compound	symmetry	case	method	remark	result
RuFeIr₆	P4/mmm, #123	-	r²SCAN	-	density of states within about 0.4 eV of the Fermi level 0.834 states/eV per atom; largest spin moment on one atom 3.341 μB
Rb3WO3F3	R3	-	M05-2X	-	calculated widest gap near the Fermi level 9.435 eV; calculated gap between filled and empty levels 9.435 eV
Ba₆PN₂ (010) surface	C2/m, #12	4.1 Å film	GGA-PBEsol	-	surface energy 0.25 J/m²
NaTl₃Br₄	Cmmm, #65	-	GGA-PBEsol	-	calculated widest gap near the Fermi level 1.759 eV; calculated gap between filled and empty levels 1.759 eV
CdZn2Te3	Cmc21	(100) surface, 13.1 Å film	HSE	-	calculated band gap 2.52 eV
SnPtS₃Se	Cm, #8	-	SevenNet-0+D3(BJ) (machine-learned potential)	-	bulk modulus 34 GPa
RuBiO₄	P2₁/c, #14	-	r²SCAN	-	lowest optical phonon at the zone centre (negative if imaginary) 53.85 cm⁻¹
In4Ga3P6As	Imm2	S substituting for P (site 6 of 6), 1 in 12	optB88-vdW	-	calculated widest gap near the Fermi level 0.456 eV; calculated gap between filled and empty levels 0.000 eV
Hf3TiS8	R-3m	sheet, 1 layer	HSE06+D3	-	mean distance to the nearest neighbour 2.477 Å; height between the outermost atoms 2.909 Å; lattice constant a 7.136 Å
TiCoAl	P63/mmc	-	EAM (force field)	doubtful: it relaxed to a cell whose proportions differ from the given one's by over 8%	shear modulus (Hill average) 19.32 GPa; Young's modulus (Hill average) 54.15 GPa; elastic constant C11 124.8 GPa; elastic constant C12 91.83 GPa; elastic constant C13 43.87 GPa; elastic constant C33 220.6 GPa
HfTi₂B₄	Immm, #71	Nb_Ti center, 1 in 10	HISS	-	density of states within about 0.4 eV of the Fermi level 0.199 states/eV per atom
rhombohedral neodymium oxyfluoride	R3̄m, #166	-	HISS	-	largest spin moment on one atom 2.888 μB
Pt5Al3	Pbam	-	r²SCAN+rVV10	-	density of states within about 0.4 eV of the Fermi level 0.274 states/eV per atom
Ti3Nb2Al2	R-3m	neutral Al-on-Ti antisite (next to 4 Al, 6 Nb and 4 Ti), 28-atom cell, from the pure elements	LAK	doubtful: it includes the strain energy of another functional's geometry	formation energy -0.43 eV
Co₃RhAs₄P₄	P1, #1	-	GGA-PBEsol	-	formation energy -0.56 eV per atom
ordered In₀.₅Ga₀.₅S₀.₂₅Se₀.₇₅	Pm, #6	-	HSE06+D3	-	lattice constant a 6.674 Å; lattice constant b 3.824 Å; lattice constant c 8.649 Å; density 4.961 g/cm³; mean distance to the nearest neighbour 2.461 Å; β of the conventional cell 104.7 °
In₂ZrCl₆ (001) surface	C2/m, #12	22.9 Å film	SOGGA	doubtful: the cell may not be fully relaxed	electron affinity 4.16 eV
Hf₃Al₂	-	thin film exposing the (100) face, about 11 Å thick, with Sn for the outermost Al	BEEF-vdW	-	calculated band gap 0.00 eV
TiRu₄Ge₃	I4/mmm, #139	Mn_Ti center, 1 in 4	GGA-PBEsol	-	density of states within about 0.4 eV of the Fermi level 0.250 states/eV per atom; spin polarisation near the Fermi level 25.89 %; net spin moment of the cell 3.091 μB; largest spin moment on one atom 3.070 μB
Mg5Zr4	I4/mmm	(100) surface, 9.8 Å film	HSE	-	calculated band gap 0.00 eV
AuGa2Se4	P-42m	Fe substituting for Ga, 1 in 8	r²SCAN	-	substitution energy 1.63 eV
ordered Sn₀.₁Ge₀.₃Si₀.₆	Imm2, #44	neutral Oᵢ center, 30-atom cell, from the pure elements	vdW-DF2	doubtful: it includes the strain energy of another functional's geometry	formation energy -2.85 eV
Hg2Zn3S2Te3	Imm2	(100) surface, 8.4 Å film	GGA-PBEsol	-	ionization potential 5.01 eV
ordered In₀.₇₅Al₀.₂₅P₀.₂₅As₀.₇₅	Pmm2, #25	-	HSE	-	calculated band gap 1.03 eV